{"formula": "Ag single atom + V_S(top) in free-standing GaS monolayer", "xc": "rev-vdW-DF2 on r²SCAN+rVV10 geometries", "remark": "not checked against measurements", "barrier to pass through the sheet from where it lands (from above) [eV]": 2.01, "barrier to pass through the sheet from where it lands (from below) [eV]": 1.13}
{"formula": "Co single atom + V_S(top) in free-standing 1T-HfS2 monolayer", "xc": "rev-vdW-DF2 on r²SCAN+rVV10 geometries", "remark": "not checked against measurements", "barrier to pass through the sheet from where it lands (from above) [eV]": 0.84, "barrier to pass through the sheet from where it lands (from below) [eV]": 2.02}
{"formula": "one Cd atom on free-standing graphene with a six-atom hole (one ring) whose 6 rim atoms each carry one H", "xc": "HSE06+rVV10 on r²SCAN+rVV10 geometries", "remark": "not checked against measurements", "barrier to pass through the sheet from where it lands [eV]": 2.81}
{"formula": "one titanium atom on an unsupported, defect-free monolayer of 1H-TaS2", "xc": "rev-vdW-DF2", "remark": "not checked against measurements", "barrier to pass through the sheet from where it lands [eV]": 3.58}
{"formula": "one Cu atom on free-standing pristine monolayer 1H-MoS2, at 6% biaxial tension", "xc": "rev-vdW-DF2 on r²SCAN+rVV10 geometries", "remark": "not checked against measurements", "barrier to pass through the sheet from where it lands [eV]": 2.16}
{"formula": "isolated Sb atom on unsupported graphene with a 21.8° tilt GB made up of five- and seven-membered rings", "xc": "RPBE on r²SCAN+rVV10 geometries", "remark": "not checked against measurements; assumes that the spin changes freely", "barrier to pass through the sheet from where it lands [eV]": 7.55}
{"formula": "one Cu atom on free-standing pristine monolayer h-BN, at 6% biaxial tension", "xc": "RPBE on r²SCAN+rVV10 geometries", "remark": "not checked against measurements", "barrier to pass through the sheet from where it lands [eV]": 4.38}
{"formula": "Ga single atom on free-standing 1L h-BN with a four-atom vacancy cluster (one N plus three neighbours) terminated by 6 H, one per rim atom", "xc": "HSE06+rVV10 on r²SCAN+rVV10 geometries", "remark": "not checked against measurements", "barrier to pass through the sheet from where it lands [eV]": 1.09}
{"formula": "one Cu atom on free-standing monolayer 1T-HfS2 with two S vacancies, one in each face and as close as they can be", "xc": "RPBE on r²SCAN+rVV10 geometries", "remark": "not checked against measurements", "barrier to pass through the sheet from where it lands [eV]": 1.00}
{"formula": "isolated In atom on unsupported graphene with a 21.8° tilt GB made up of five- and seven-membered rings", "xc": "rev-vdW-DF2 on r²SCAN+rVV10 geometries", "remark": "not checked against measurements", "barrier to pass through the sheet from where it lands [eV]": 8.93}
{"formula": "lone Zr atom on a substrate-free pristine hexagonal bilayer SiO2 membrane", "xc": "r²SCAN+rVV10", "remark": "not checked against measurements; a trap on the path costs more to leave; assumes that the spin changes freely", "barrier to pass through the sheet from where it lands [eV]": 0.98}
{"formula": "Bi single atom + V_Se(top) in free-standing InSe monolayer", "xc": "rev-vdW-DF2 on r²SCAN+rVV10 geometries", "remark": "not checked against measurements; the path crosses beside the opening; may not be converged; from below, a trap on the path costs more to leave", "barrier to pass through the sheet from where it lands (from above) [eV]": 2.92, "barrier to pass through the sheet from where it lands (from below) [eV]": 1.00}
{"formula": "one indium atom on an unsupported, defect-free monolayer of 1H-MoSe2", "xc": "RPBE on r²SCAN+rVV10 geometries", "remark": "not checked against measurements", "barrier to pass through the sheet from where it lands [eV]": 5.24}
{"formula": "Na single atom + V_Se(top) in free-standing GaSe monolayer", "xc": "r²SCAN+rVV10", "remark": "not checked against measurements", "barrier to pass through the sheet from where it lands (from above) [eV]": 2.95, "barrier to pass through the sheet from where it lands (from below) [eV]": 3.01}
{"formula": "one tungsten atom on an unsupported, defect-free monolayer of 1H-MoSe2", "xc": "rev-vdW-DF2 on r²SCAN+rVV10 geometries", "remark": "not checked against measurements; the top is a crossing of two electronic states; a trap on the path costs more to leave; assumes that the spin changes freely", "barrier to pass through the sheet from where it lands [eV]": 0.06}
{"formula": "Nb adatom on free-standing N-doped monovacancy graphene, with the 3 atoms around the C vacancy replaced by N", "xc": "HSE06+rVV10 on r²SCAN+rVV10 geometries", "remark": "not checked against measurements; the saddle is unconfirmed; leaving the opening costs more", "barrier to pass through the sheet from where it lands [eV]": 2.65}